{"formula": "NiCo2Si6(100) surface", "sg": "I4/mmm, No. 139", "case": "d_slab = 3.8 Å", "xc": "PBEsol", "average DOS within approximately ±0.2 eV of the Fermi level [states/eV per atom]": 0.508}